Computed values

crystal & space group & case & functional & result & measured \\
\hline
Co1 Ge2 Ir1 & P4/mmm & - & LDA & total magnetic moment per atom 0.05 μ_B/atom & - \\
Rh2O3 & Pbcn & (100) surface, 7.2 Å film & r²SCAN & calculated minimum vertical band gap 0.674 eV & bulk Rh2O3 (III, Pbca): band gap = 1.2 eV \\